Q: What does HSE06 give for an Au-on-Sn substitution in cassiterite (O2Sn) (charge 0, spin 1/2, about C2h symmetry, nucleus: Sn with 6 O at 2.05 to 2.09 Å, 3.71 Å from the atom with the most spin, mean of 4 alike) (remark: the isotropic part lacks core polarization)?
A: The principal ¹¹⁹Sn hyperfine value (smallest in size) is -6.66 MHz, the principal ¹¹⁹Sn hyperfine value (middle in size) is -6.92 MHz and the principal ¹¹⁹Sn hyperfine value (largest in size) is -10.4 MHz.